Task: estimate the r2SCAN+rVV10 result for a neutral Sn atom on Si's site in H-saturated Si(001)-(2×1) surface (A_cell = 2.36 nm²).
Answer: Hirshfeld charge of the Sn atom (in the top atomic layer) 0.17 e, Hirshfeld charge of the Sn atom (in the second atomic layer) 0.08 e, Hirshfeld charge of the Sn atom (in the third atomic layer (between the dimer rows)) 0.09 e, Hirshfeld charge of the Sn atom (in the third atomic layer (under a dimer row)) 0.08 e, Hirshfeld charge of the Sn atom (in the fourth atomic layer (between the dimer rows)) 0.09 e and Hirshfeld charge of the Sn atom (in the fourth atomic layer (under a dimer row)) 0.07 e